r2SCAN predicts that rock-salt RbBr has a hole mass (harmonic mean over directions) of 1.531 m_e.
r2SCAN gives ZrCs2I6 (space group Fm-3m) (remark: doubtful) a hole mass (harmonic mean over directions) of 0.937 m_e.
AM05+U predicts that K2CdH2Br2 (space group P4/mmm) has a hole mass (harmonic mean over directions) of 0.471 m_e.
PBEsol gives rock-salt CaSe (uniaxial strain ε = +0.75% along [110]) a hole mass (harmonic mean over directions) of 0.378 m_e, an energy relative to the unstrained cell of 0.314 meV/atom and a uniaxial stress, positive in tension of 0.570 GPa.
PW91 predicts that Sn3SiO8 (space group Cmmm) has a hole mass (harmonic mean over directions) of 1.677 m_e.
r2SCAN gives MgZnO2 (space group Pmc21) (+1.6% uniaxial strain along [100], other dimensions held) (remark: doubtful) a hole mass (harmonic mean over directions) of 1.166 m_e.
PBEsol gives SnHfSr2O6 (space group P4/mmm) (pressure: 10 GPa) (remark: doubtful) a hole mass (harmonic mean over directions) of 1.202 m_e.
RPBE predicts that SnSi5C6 (space group P31m) has a hole mass (harmonic mean over directions) of 0.632 m_e.
PBE gives Au3KS2 (space group C2/m) (-2.25% (001) biaxial strain, out-of-plane dimension fixed) (remark: doubtful) a hole mass (harmonic mean over directions) of 0.346 m_e.
MS2 predicts that AlInPAs (space group Pmm2) (uniaxial strain ε = +1% along [100]) has a hole mass (harmonic mean over directions) of 0.230 m_e.
r2SCAN gives Ta2SrBa3O9 (space group P63/mmc) (-2.4% (10-10) biaxial strain, out-of-plane dimension fixed) a hole mass (harmonic mean over directions) of 2.739 m_e.
PBE gives Cu6STeCl2 (space group C2) (remark: doubtful) a hole mass (harmonic mean over directions) of 0.930 m_e.